r²SCAN+rVV10 run on ScBiFe2O6 (R3), spins alternating (0001) planes (remark: doubtful: it includes the strain energy of another functional's geometry) finished: relative energy vs. the run started from ferromagnetic order = -305.0 meV per Fe atom